DFT results

Formula	Symmetry	Case	Method	Density of states within about 0.2 eV of the Fermi level [states/eV per atom]
La3V2N6	I4/mmm	(101) surface, 3.8 Å film	DFT-HSE06	0.275